Task: estimate the r²SCAN+rVV10 result for the reaction HfCl4 → HfCl3* + Cl* at a full inhibitor layer of aniline (bound by aniline → aniline*; 3.3 per nm²) on fluorine-functionalized amorphous HfO₂ at a coverage of 6.7 F/nm² (supercell area of 1.19 nm²) (remark: not checked against measurements; a surface atom is drawn up, over an unknown barrier; one patch of a glass that a learned potential made; the slab has a lower form).
Answer: ΔE_r for forming the adsorbed products from the non-interacting reactants -0.65 eV